First-principles data

According to DFT-LDA, BaPt2In2 [I4/mmm] has an electronic density of states near the Fermi level (within about 0.2 eV) of 0.588 states/eV per atom.